DFT results

alpha-tungstia (P4/ncc, no. 130), tungsten-site tantalum, 1 in 8; SCAN (remark: doubtful); calculated largest eigenvalue gap in the neighborhood of the Fermi level 0.876 eV; vs experiment: undoped WO3 (γ, monoclinic I): band gap = 2.6 eV (298 K)
Heusler SnFeRu2(110) slab, 6.5 Å film; MACE-MPA-0 (machine-learned potential); surface energy γ 1.6 J m⁻²
calcium diiodide (Pnnm, no. 58), neutral calcium self-interstitial, 24-atom cell; AM05; calculated largest eigenvalue gap in the neighborhood of the Fermi level 3.422 eV; calculated E_LUMO − E_HOMO 0.000 eV; vs experiment: undoped CaI2 (P-3m1): band gap = 6.0 eV
HgCu2SiSe4 (I-4, no. 82), silicon-site germanium, 1 in 4; DFT (PBE); cell parameter a 5.738 angstrom; lattice parameter c 11.51 angstrom; average nearest-neighbor distance at the 4-coordinate dopant site 2.460 angstrom; per-atom volume change ΔV/V_0 0.905 %
SnSiGe (Cm, no. 8); PET-MAD-S 1.6 (machine-learned potential); heat of formation 0.1 eV/atom
ZrHfN2 (P-6m2, no. 187); DFT (PBEsol); heat of formation -1.9 eV/atom
ScSbSeTe2, antimony-site tin in a sheet, 1 in 7; DFT (r2SCAN) (remark: doubtful); substitutional energy -0.3 eV
GaInSeTe (P3m1, no. 156); DFT (LDA) (remark: doubtful); Voigt–Reuss–Hill shear modulus 16.37 GPa; modulus of elasticity (Hill average) 41.34 GPa; elastic modulus C11 73.24 GPa; elastic modulus C12 23.05 GPa; elastic modulus C13 14.39 GPa; elastic modulus C33 33.40 GPa
CoNb4Si(101) slab (P4/mcc, no. 124), 3.9 Å film; AM05; work function 3.9 eV
elemental lead, thin film exposing the (001) face, about 7 Å thick, with Ge for the outermost Pb; DFT (r2SCAN) (remark: doubtful); density of states N(E) averaged over approximately E_F ± 0.2 eV 0.403 states/eV per atom
TiGeO4 (Cmmm), (010) surface, 12.9 Å film; LDA+U; E_vac − E_CBM 6.3 eV
Au2RbK(110) slab (Fm-3m, no. 225), 5.8 Å film; PBE+D3; surface energy γ 0.4 J m⁻²
MoW2N3 (P-6m2, no. 187), neutral missing tungsten atom, 24-atom cell; DFT (LDA); density of states N(E) averaged over approximately E_F ± 0.4 eV 0.445 states/eV per atom
SnGe10Si (Pm, no. 6), neutral missing germanium atom (site 10 of 10), 24-atom cell; GFN1-xTB (tight binding); density of states N(E) averaged over approximately E_F ± 0.4 eV 0.305 states/eV per atom
Sr3Ba (Fm-3m, no. 225), neutral barium self-interstitial, 32-atom cell; DFT (r2SCAN); density of states N(E) averaged over approximately E_F ± 0.4 eV 1.353 states/eV per atom
Al6Pt2NiRu3 (Cmmm, no. 65); MACE-MPA-0 (machine-learned potential); K_0 204 GPa